Computed values

Q: What does HSE06 ΔSCF on r2SCAN+rVV10 geometries give for an F atom (bonded to C; one of 3 alike) of intact adsorbed CF3COOH on fluorinated (-111) facet of m-HfO2 (θ_F = 18.3 nm⁻²) (areal coverage of 0.76 per square nanometer) (remark: not checked against measurements; the surface is metastable, as it has a lower form; a bond of the surface opens)?
A: The F 1s binding energy shift relative to F bonded to C in gas-phase CF3COOH is -0.06 eV.

Q: What does rev-vdW-DF2 give for (CH3)2NNH2 on C2H5-precovered Ru(0001) (4.9 C2H5/nm²) (periodic surface cell of 1.02 square nanometres) (remark: this method missed its lab check on clean surfaces; the layer has a lower arrangement that the search missed; the search may have missed a lower arrangement of the layer)?
A: The ΔE_ads (negative for stable adsorption) is -0.91 eV and the change in adsorption energy relative to the clean surface (positive = weaker binding) is 0.90 eV.

Task: estimate the hybrid DFT (HSE06) result for an interfacial As dangling bond backed by three Ga, with H added, in HfO2/GaAs(110) (1.1 Å into GaAs from interface 2, bottom GaAs (110) face / HfO2) (remark: one site in one model; a lower structure may be missing; the passivant doesn't stay bonded at the defect; the defect moves or rebonds away from this site; its depth differs with its charge; not checked against measurements).
Answer: binding energy E_b referenced to an isolated H atom, positive for a bound state, with the defect charge unchanged at -1 1.54 eV

Task: estimate the ωB97M-V//ωB97X-D3(BJ) result for the gas-phase dissociation SiF(NMe2)2⁺ → SiF(NMe2) + NMe2⁺ (rearranged) (remark: not checked against measurements).
Answer: E_diss at 0 K 1.74 eV